Q: What does LAK on r²SCAN geometries give for an H atom (neighbours Ga at 1.68 Å (which has 4 O), In at 2.05 Å (5 O); nearest O at 2.49 and 2.50 Å) at an O vacancy holding two H (charge +1; as two H on metals; the missing O was bonded to 2 In, 1 Ga and 1 Zn; nearest metals Ga at 2.1 Å, In at 2.2 Å, Zn at 2.3 Å, In at 2.5 Å and Zn at 3.2 Å) in glassy InGaZnO4 (remark: a learned potential made the glass; the structure isn't a minimum in HSE06; this form is never the stable one in HSE06)?
A: The isotropic ¹H hyperfine coupling is 3.8 MHz, the principal ¹H hyperfine value (smallest in size) is 2.4 MHz, the principal ¹H hyperfine value (middle in size) is 2.5 MHz and the principal ¹H hyperfine value (largest in size) is 6.4 MHz.

Q: What does RPBE//rev-vdW-DF2 give for the reaction cyclo[CH2CH2CHCHCH]* → CpH* + H* on Al/Ni-terminated NiAl(110)?
A: The activation barrier from the adsorbed reactant is 0.62 eV.

Q: What does scalar-relativistic Hartree-Fock give for the potassium–bromine neutral-atom pair in isolation (lowest-energy electronic solution found, vs. two non-interacting atoms) (remark: not checked against measurements)?
A: The interaction energy (0.2 Å apart) is 12094.9 eV, the interaction energy (0.25 Å apart) is 7386.2 eV, the interaction energy (0.3 Å apart) is 4811.1 eV, the interaction energy (0.35 Å apart) is 3321.1 eV, the interaction energy (0.4 Å apart) is 2398.8 eV and the interaction energy (0.45 Å apart) is 1734.7 eV.

Q: What does r²SCAN+rVV10 give for the etch reaction SnF4(s) + HCOOH(g) → SnF3(HCOO)(g) + HF(g) of periodic bulk crystal of SnF4 (I4/mmm)?
A: The overall reaction energy per atom removed is 1.89 eV.

Task: estimate the rev-vdW-DF2 result for the reaction RhH(PF3)4* → Rh(PF3)4* + H* on Al/Rh-terminated RhAl(110) (remark: further bonds break past the saddle).
Answer: Rh-H distance in the transition state (breaking bond) 2.16 Å, magnitude of the transition state's imaginary frequency (rigid slab) 502 cm-1, net Bader charge on the adsorbate in the transition state -0.44 e and zero-point correction to the forward barrier -0.10 eV

Task: estimate the PBEsol result for an adsorbed silicon atom on the Rh/Si-terminated (100) facet of RhSi in the B20 structure (bulk-terminated, minimum-surface-energy termination) (remark: not checked against measurements).
Answer: effective formation energy (against the bulk, stoichiometric crystal at 300 °C) 1.25 eV

Task: estimate the r²SCAN with HSE06 band edges result for a Ta interstitial defect in cubic BAs (#216) (each chemical potential set to the energy per atom of the pure element) (remark: a lower state may be missing; not checked against measurements).
Answer: formation energy with Fermi level in mid gap 6.05 eV and most stable charge with Fermi level in mid gap 1 e

Q: What does r²SCAN on r²SCAN+rVV10 geometries give for one H2 molecule in hydrogenated amorphous Si network (H12Si108) in which 10% of the atoms are H (at the minimum-energy site of one simulation cell, centre 2.7 Å from the closest atom of the guest-free glass, closest contact H···H = 2.37 Å) (remark: not checked against measurements; a learned potential made the glass)?
A: The solution energy (from the free gas, negative if bound) is -0.03 eV.

Q: What does r²SCAN + T-matrix and Boltzmann transport give for V_O in alpha-Ga2O3 (#167) (charge state +2, free-carrier scattering neglected, directionally averaged) (remark: this method missed its lab check on dopants that give free carriers; the defect's scattering is probably a little low; the change in the bonds probably reaches beyond the atoms calculated; a lower structure may have been missed; this charge state may not be the stable one)?
A: The threshold defect concentration (lowering the lattice thermal conductivity at 300 K by 10%) is 6.4e+19 cm⁻³ and the threshold defect concentration (lowering the lattice thermal conductivity at 300 K by 50%) is 9.2e+20 cm⁻³.

Q: What does r²SCAN+rVV10 give for the reaction [C2H3O2]* + Ru(tmm)(CO)3 → [C2H3O2]Ru(tmm)(CO)2* + CO (Ru(tmm)(CO)3 = tricarbonyl(trimethylenemethane)ruthenium) at a full inhibitor layer of acetic acid (bound by AcOH + OH* → C2H3O2* + H2O; 5.6 per nm²), less one molecule per cell, on Cu2O(100) with 5.6 bridging OH/nm² (model of native copper oxide) (1.43 nm² of surface per supercell) (remark: an unconfirmed saddle)?
A: The reacting Ru-O distance at the transition state is 2.67 Å and the reacting Ru-C distance at the transition state is 2.68 Å.

Task: estimate the HSE06+D3(BJ)//r²SCAN+rVV10 result for 4-atom Al cluster on CH3-covered Si(111) with full coverage of one CH3 on each top-layer Si atom (best structure from the search, no reaction with the substrate) (remark: the same calculation in r2SCAN+rVV10 missed its lab check).
Answer: binding energy per atom against isolated adatoms (positive if bound) 1.31 eV, binding energy per atom against free atoms (positive if bound) 1.66 eV and energy to split into adsorbed clusters of 2 and 2 atoms 2.26 eV

Task: estimate the HSE06 on r²SCAN geometries result for an O atom (bonded to 2 In and 1 Ga; 2.70 Å from the defect) at an O vacancy (charge 0; the missing O was bonded to 2 In and 2 Ga; nearest metals Ga at 1.8 Å, In at 1.9 Å, Ga at 2.2 Å, In at 2.7 Å and Ga at 3.3 Å) in amorphous In-Ga oxide (In:Ga = 3:1) (remark: such values missed their lab check; a learned potential made the glass; it may ionize in a larger cell).
Answer: quadrupole coupling C_Q of ¹⁷O 4.34 MHz